Calculated properties

rutile germanium(IV) oxide, interstitial Cl by HSE06 hybrid DFT -> nearest-neighbour Cl–O distance, charge state +3 1.62 Å, nearest-neighbour Cl–O distance, charge state +1 1.71 Å, nearest-neighbour Cl–Ge distance, charge state -1 2.15 Å
β-gallium sesquioxide, interstitial Cl by r2SCAN meta-GGA -> nearest-neighbour Cl–O distance, charge state +1 1.86 Å, nearest-neighbour Cl–O distance, charge state -1 2.35 Å